Calculated properties

Pd2 S2 Se1 Te1 (space group No. 4) was studied in PBE (remark: doubtful: it includes the strain energy of another functional's geometry), where its ΔH<sub>mix</sub> relative to PdSeS (Pca21) and PdTeS (Pca21) equals 8.917 meV/atom.
Pd4 S4 Se3 Te1 (space group No. 1) was studied in PBEsol, where its ΔH<sub>mix</sub> relative to PdSeS (Pca21) and PdTeS (Pca21) equals 6.126 meV/atom.